First-principles data

PbBi2MgO8 (space group #113) was studied in DFT (r2SCAN), where its net spin moment equals 0.00 μB/atom.

IrWO5 (space group #47) was studied in r2SCAN+rVV10, where its volume per atom equals 12.1 Å^3/atom.

Within DFT (PBEsol), the PrCd3(110) surface (space group #225) is found to have a surface energy per unit area of 0.88 J/m².

Within r2SCAN+rVV10, Mn3RuGaSb5 (space group P3m1) is found to have a ΔE_f of -0.14 eV per atom.

Within DFT (r2SCAN), Zn2MoO5 (space group P212121) is found to have a theoretical E_gap of 2.78 eV.

Within DFT (r2SCAN), Li2MgTi3Sb2Te3 (space group #186) is found to have a net spin moment of 0.00 μB/atom.

La2Yb2Te5 (space group #11) was studied in r2SCAN+rVV10, where its theoretical E_gap equals 0.00 eV.

Within DFT (r2SCAN), Cs3AgO (space group #194) is found to have a ρ_calc of 4.27 g/cm3, an energy relative to the most stable decomposition products of 28 meV/atom and a cohesive energy of 2.23 eV per atom.